First-principles data

SiC [F-43m], Se on Si's site at the intrinsic stacking fault on (111), charge 0, relative to its site in the bulk by r2SCAN (VASP) (remark: not checked against measurements; the charge may not stay on the guest; a lower structure may be missing) => E_seg (hexagonal stacking, 0.3 Å from the fault midplane toward the cation face) -0.056 eV, site energy E_site in hexagonal (ABA) stacking at a distance of 2.2 Å from the central plane of the fault in the anion-face direction 0.226 eV, segregation energy in a cubic-stacked layer 2.8 Å from the fault centre towards the cation face 0.066 eV, site energy at 4.7 Å from the fault center toward the anion face (cubic stacking) 0.110 eV, site energy at 12.3 Å from the fault center toward the anion face (cubic stacking) 0.009 eV
Mo [Im-3m], foreign Bi atom on the (110) crystal face, unreconstructed vicinal (5 4 -1) surface, steps along [1-11], terrace width 11.5 Å, one Bi per 8.1 Å of step length, relative to Bi substituting for a surface-layer Mo atom at the terrace center by RPBE on rescaled PBEsol geometries (remark: not checked against measurements; the guest largely left this site as it relaxed) => relative energy of the solute on a first-layer Mo lattice site at the base of the step 1.29 eV
Al3 Sc1 [Pm-3m], W replacing Al at the coherent twin interface with (111) twin plane, mirror-type twin boundary, with respect to the same species on its bulk site by r2SCAN (VASP) (remark: not checked against measurements) => relative energy of the site adjacent to 8 Al and 4 Sc atoms at a distance of 0.0 Å from the middle of the fault -0.083 eV, relative energy of the site adjacent to 8 Al and 4 Sc atoms at a distance of 2.3 Å from the middle of the fault -0.052 eV, relative energy of the site adjacent to 8 Al and 4 Sc atoms at a distance of 4.7 Å from the middle of the fault 0.019 eV
Ir [Fm-3m], foreign Si atom on the (111) crystal face, (332) vicinal, no reconstruction, step B (close-packed, triangular microfacet), 12.5 Å terraces, 1 Si/8.1 Å of step, vs. first-layer Si_Ir at mid-terrace by DFT-PBEsol (remark: not checked against measurements; the guest largely left this site as it relaxed) => relative energy of the solute on a first-layer Ir lattice site at the base of the step 0.21 eV
Co [Fm-3m], foreign Cu atom on the (111) crystal face, (332) vicinal, no reconstruction, step B (close-packed, triangular microfacet), 11.3 Å terraces, 1 Cu/7.3 Å of step, vs. first-layer Cu_Co at mid-terrace by RPBE on rescaled PBEsol geometries (remark: not checked against measurements) => E_site (solute replacing Co at the step edge) -0.25 eV, relative energy of the solute on a first-layer Co lattice site at the base of the step 0.23 eV, site energy E_site as an adatom attached to the step edge (bulk reference for the extra host Co atom) -0.04 eV, site energy as a terrace adatom (extra Co atom referenced to the bulk) 0.37 eV
Au [Fm-3m], interstitial carbon at a coherent (111) twin boundary, ΔE = E(site) − E(most stable bulk site) by RPBE on rescaled r2SCAN geometries (VASP) (remark: not checked against measurements) => site energy at 1.8 Å from the fault center with 4 Au neighbors -0.069 eV